an isolated pair of neutral P and Sr atoms, lowest electronic state found, relative to the separate atoms; scalar-relativistic r²SCAN (remark: not checked against measurements); interaction energy (1.1 Å apart) 79.37 eV; interaction energy (1.2 Å apart) 52.21 eV; interaction energy (1.3 Å apart) 34.30 eV; interaction energy (1.4 Å apart) 22.66 eV; interaction energy (1.5 Å apart) 15.09 eV; interaction energy (1.6 Å apart) 10.01 eV
isolated system of one neutral chlorine atom and one neutral manganese atom, lowest state found, referenced to the free atoms; scalar-relativistic ωB97M-V (remark: not checked against measurements); interaction energy (1.1 Å apart) 42.86 eV; interaction energy (1.2 Å apart) 27.23 eV; interaction energy (1.3 Å apart) 16.84 eV; interaction energy (1.4 Å apart) 9.791 eV; interaction energy (1.5 Å apart) 5.007 eV; interaction energy (1.6 Å apart) 1.803 eV